Ru(0001)-mediated dissociation Si(CH3)(OC(CH3)(CHC(CH3)(O)))_ad → SiOC(CH3)(CHC(CH3)(O))_ad + CH3_ad
functional: harmonic transition-state theory on optB88-vdW//rev-vdW-DF2
remark: the same calculation in rev-vdW-DF2 missed its lab check on barriers
base-10 logarithm of the forward reaction rate constant in s⁻¹ at 200 °C: -2.5
base-10 logarithm of the forward reaction rate constant in s⁻¹ at 300 °C: 0.2
base-10 logarithm of the forward reaction rate constant in s⁻¹ at 400 °C: 2.1
log10 k_b (s⁻¹ per site, unit coverages) at 300 °C: 4.2

ligand exchange [Zn(H2O)6]²⁺ + NO2⁻ ⇄ [Zn(NO2)(H2O)4]⁺ + 2 H2O in aqueous medium, ligand, in any protonation state: nitrite
functional: ωB97M-V/SMD//B3LYP-D4 with 12 explicit outer waters plus a DLPNO-CCSD(T) correction found without them
remark: the same calculation in ωB97M-V/SMD missed its lab check; the method's mean absolute error on like measurements is 2.3 log units
log10 K_assoc at T = 25 °C: 5.0